Computed values

When Si–Si bond scission by OH⁻ in water for the silicon model cluster SiH2(OH)–SiH2OH (3 further explicit waters, etchant at 1 mol/L, associative path) is calculated with r2SCAN-D4/SMD//B3LYP-D4 (remark: this method missed its lab check), the Gibbs free energy of the product complex relative to the separated reactants at 25 °C is -148.5 kJ mol⁻¹.

When a surface Ru atom (bonded to H, 6 Al and 4 Ru; level with the adsorbate-free surface's top heavy atom) beside reacted HCl (split into Cl (on Al and Ru) and H (on Ru)) on RuAl(110) (clean surface) (coverage 1.00 per nm²) is calculated with RPBE ΔSCF on r2SCAN+rVV10 geometries (remark: its lab check passed, but had no case like this; its calibration, in a metal, may not carry over; other products may be lower), the binding energy of the Ru 3d5/2 photoemission line (zero at the Fermi level, calibrated using one measured line) is 278.64 eV.